Simulation summary

Compound & Space group & Theory & Compression modulus [GPa] \\
\hline
InAl5P2As4 & Cm & PET-MAD-S 1.6 (machine-learned potential) & 69 \\
Ni2AgIn2 & P3m1 & MACE-MPA-0 (machine-learned potential) & 87 \\
In4Au2Pd & R-3m & SevenNet-l3i5 (machine-learned potential) & 68 \\
Sn2TeO6 & P-31m & rev-vdW-DF2 & 57 \\
La3Pd4Cu4 & Immm & SevenNet-0 (machine-learned potential) & 85 \\
InCo4Sc5 & P4/mmm & SevenNet-l3i5 (machine-learned potential) & 91 \\
LuSb2O4Cl & P4/mmm & r2SCAN & 88 \\
PuRu3B2 & P6/mmm & PBEsol & 249 \\
PtRh2Mg6 & P-3m1 & PBEsol & 86 \\
WNiAs2 & P63/mmc & HSE06 & 180 \\
AlBi2TiO6 & R3 & PBEsol & 127 \\
TiSi & Cmmm & r2SCAN & 137 \\
K4RbCsCl6 & C2/m & PET-OMat-S (machine-learned potential) & 15 \\
TaMo & Fd-3m & LDA & 258 \\
CuMn5 & Cmmm & MACE-MPA-0 (machine-learned potential) & 105 \\
Al5NiCoTa & Pmm2 & MACE-MPA-0 (machine-learned potential) & 147 \\